DFT results

Crystal, Space group, System, Method, Remark, Result
Y-Ru-Ni compound Y₃Ru₂Ni, P4/mmm, "(1 1 0)-oriented surface, 9.5 Å thick film", r2SCAN+rVV10, -, work function 3.7 eV
Sc-Pd-Ag compound Sc₄Pd₂Ag, R3̄m, "(0001)-oriented surface, 14.8 Å thick film", HSE06, doubtful: it includes the strain energy of another functional's geometry, surface energy 1.1 J/m²
PtAu2Cu4, I4/mmm, "neutral Cu interstitial, 28-atom cell", LDA, -, density of states within about 0.4 eV of the Fermi level 0.315 states/eV per atom
BiCs₄Cu₂Sb, Amm2, -, HSE06, -, computed widest gap near the Fermi level 1.574 eV; computed gap between filled and empty levels 1.574 eV
manganese rhodium boride (Mn₂Rh₆B), Fm3̄m, "(1 1 1)-oriented surface, 13.4 Å thick film", PBEsol, -, magnetic moment 0.8 μB per atom
MoVSe2Te2, P3m1, "Cr substituting for V, 1 in 4", r2SCAN+rVV10, -, lattice constant a 3.461 Å; lattice constant c 13.45 Å; mean distance from the doped site to its 6 nearest neighbours 2.586 Å; change in volume per atom 0.386 %
platinum palladium silver boride (PtPdAgB), R3m, "(112̄0)-oriented surface, 4.6 Å thick film", PET-OMAD-S (machine-learned potential), -, surface energy 1.5 J/m²
vanadium molybdenum silicide (VMoSi), P6̄2m, "(101̄0)-oriented surface, 17.2 Å thick film", r2SCAN+SOC, doubtful: it includes the strain energy of another functional's geometry, surface energy 2.6 J/m²
nickel ruthenium silicide (NiRu₇Si₁₂), C222, -, MACE-MPA-0 (machine-learned potential), -, shear modulus (Hill average) 98.58 GPa; Young's modulus (Hill average) 256.1 GPa; highest zone-centre vibration of the computed cell 456.5 cm⁻¹; Poisson's ratio (Hill average) 0.299; longitudinal speed of sound in a polycrystal 7.173 km/s; transverse speed of sound in a polycrystal 3.841 km/s
ordered PbS₀.₅Se₀.₂₅Te₀.₂₅ (1 0 0), C2/m, 7.0 Å thick film, PBEsol, -, ionization energy 5.2 eV
PdF3, P321, "(10-10) surface, 15.6 Å film", SOGGA, doubtful: it includes the strain energy of another functional's geometry, surface energy 0.4 J/m²
Mn-Co compound Mn₅Co₂, C2/c, "(1 1 0)-oriented surface, 7.9 Å thick film", PBEsol, doubtful, density of states within about 0.2 eV of the Fermi level 1.194 states/eV per atom; spin polarisation near the Fermi level 9.82 %; largest spin moment on one atom 3.127 μB
Ga4Al4N7As, Cm, -, HISS, -, density of states within about 0.4 eV of the Fermi level 0.008 states/eV per atom
lanthanum platinum arsenide (LaPtAs), P6̄m2, "(112̄0)-oriented surface, 6.5 Å thick film", PBEsol, -, density of states within about 0.2 eV of the Fermi level 0.446 states/eV per atom
calcium tantalum tungsten nitride (Ca₃Ta₃WN₈), R3̄m, "substitutional C on the N site (6-fold site), 1 out of 16", BEEF-vdW, doubtful: it includes the strain energy of another functional's geometry, substitution energy 1.8 eV
strontium silver oxide (SrAgO₂), P4/mmm, "substitutional Au on the Ag site, 1 out of 8", PBEsol, -, substitution energy 0.0 eV